Simulation summary

We ran DFT (LDA) on hexagonal wurtzite ZnO with 8.33% anion-site S doping (Zn$_{48}$O$_{44}$S$_{4}$ periodic cell, no epitaxial constraint, relaxed lattice) (remark: not checked against measurements) and found that its electromechanical coupling factor kt² is 6.9 %.